Crystal  Space group  Case  Method  Remark  Result
Ba6 Ca2 Sr1 Zn3  Cmm2  -  vdW-DF-cx  -  density of states within about 0.4 eV of the Fermi level 1.201 states/eV per atom
In1 Sn1 Ti1  Cmcm  -  DFT-PBEsol  -  density of states within about 0.2 eV of the Fermi level 0.615 states/eV per atom; shear modulus (Hill average) 51.00 GPa; Young's modulus (Hill average) 129.1 GPa; Poisson's ratio (Hill average) 0.265; longitudinal speed of sound in a polycrystal 4.552 km/s; transverse speed of sound in a polycrystal 2.572 km/s
Ca2 I6 Sr1  P-62m  -  WC  -  volume 34.7 Å³ per atom
Ge1 Mg3 O8 Zn3  C2/m  -  B3LYP+SOC  -  theoretical band gap 4.34 eV
Be7 Cd1 S5 Se3  P3m1  +0.5% biaxial strain parallel to (0001)  DFT-PBEsol  -  energy relative to the unstrained cell 0.458 meV/atom; mean in-plane stress, positive in tension 0.893 GPa
Ba3 O9 Sn1 Zr2  P-3m1  -  DFT-PBEsol  -  bulk modulus 160 GPa
Cd1 Hf1 Pd6  P4/mmm  in the HfPd6In lattice  DFT (LDA)  -  theoretical band gap 0.00 eV
chromium diselenide (CrSe2)  Cmcm  -  rVV10  -  volume 20.0 Å³ per atom
CaHgIn2F10  P-1  -  SevenNet-0 (machine-learned potential)  -  bulk modulus 22 GPa
C4 Mo1 Si1 Ti2  P3m1  -  hybrid DFT (HSE06)  -  volume 12.2 Å³ per atom
P2 Te5  C2/m  -  DFT (LDA)  -  energy of formation 0.15 eV per atom
Hg4STe3  Cm  on the lattice of Cd4STe3  PET-OMat-S (machine-learned potential)  -  lowest optical phonon at the zone centre (negative if imaginary) 14.92 cm⁻¹
As2 Mg3 P1 Rb1 Zn1  Pmm2  -  PBEsol+D3(BJ)+U  -  volume 22.3 Å³ per atom
BaBiAsB2O7  R3  -  MACE-MPA-0+D3(BJ) (machine-learned potential)  -  energy of formation -2.24 eV per atom
Ca3 N3 Nb1  Cmcm  -  DFT (r2SCAN)  -  lowest optical phonon at the zone centre (negative if imaginary) 32.96 cm⁻¹; mean lattice thermal conductivity at 300 K 6.312 W/(m K); mean lattice thermal conductivity at 300 K with a single isotope of each element 6.346 W/(m K)
C1 Zn3  R-3m  -  PET-OMat-S (machine-learned potential)  -  volume 14.6 Å³ per atom
As3 S1 Sc4  Cmmm  +2% equibiaxial strain in (001), other strain components zero  DFT (LDA)  -  density of states within about 0.2 eV of the Fermi level 0.245 states/eV per atom; energy relative to the unstrained cell 10.85 meV/atom; mean in-plane stress, positive in tension 4.515 GPa
In1 Ir1 Zn1 Zr1  F-43m  -  DFT-PBEsol  -  density of states within about 0.2 eV of the Fermi level 0.217 states/eV per atom; mean Fermi velocity 2.716 10⁵ m/s
Cu2 Ge1 Mg1 Se4  I-42m  -1.5% axial strain in the [001] direction  evGW0@r2SCAN  -  theoretical smallest direct gap 0.972 eV
Cl4 O1 Rb1 V1  C2  -  DFT-PBEsol  doubtful  mean electron mass 2.68 electron masses
Nb2AlC  R-3m  +3% biaxial strain in the (0001) plane, other dimensions held  hybrid DFT (HSE06)  -  lowest optical phonon at the zone centre (negative if imaginary) 156.2 cm⁻¹
Co2HfSi2  I4/mmm  +1.2% shear strain between [100] and [001]  DFT (r2SCAN)  without LO-TO splitting  top optical phonon 536 cm⁻¹
Sr2N2Cl  C2/c  -  MACE-MPA-0 (machine-learned potential)  -  energy of formation -1.25 eV per atom
Au1 Hf3 Ru2  P4/mmm  -  DFT-PBEsol  -  density of states within about 0.2 eV of the Fermi level 0.521 states/eV per atom; shear modulus (Hill average) 70.69 GPa; Young's modulus (Hill average) 188.6 GPa; elastic constant C11 313.9 GPa; elastic constant C12 110.1 GPa; elastic constant C13 150.8 GPa